First-principles data

one Ir-for-Si substitution 4.4 Å deep in tetragonal MoSi2(112) with Si termination; rev-vdW-DF2; height h of Ir above the top atoms of the bare surface -4.12 Å; distance of Ir from the ideal lattice position 0.27 Å; shortest Ir–Si distance 2.53 Å; shortest Ir–Mo distance 2.55 Å; net charge on iridium (Bader partitioning) -0.99 e; largest atomic displacement in the host lattice 0.16 Å